{"compound": "perovskite AlTi3C", "method": "TPSS", "near-Fermi-level density of states (DOS, window half-width ≈ 0.2 eV) [states/eV per atom]": 0.582}
{"compound": "TiTe", "space_group": "P-6m2", "method": "DFT (LDA)", "near-Fermi-level density of states (DOS, window half-width ≈ 0.2 eV) [states/eV per atom]": 0.288, "Fermi-surface average of vF [10⁵ m/s]": 1.969}
{"compound": "monoclinic RhCu2Ir2", "space_group": "C2/m", "method": "DFT (r2SCAN)", "near-Fermi-level density of states (DOS, window half-width ≈ 0.2 eV) [states/eV per atom]": 0.929}
{"compound": "orthorhombic Pt3Ag", "space_group": "Pmmm", "system": "at the lattice parameters of RhPt3", "method": "vdW-DF-C09", "near-Fermi-level density of states (DOS, window half-width ≈ 0.2 eV) [states/eV per atom]": 1.267, "Fermi-surface average of vF [10⁵ m/s]": 2.998}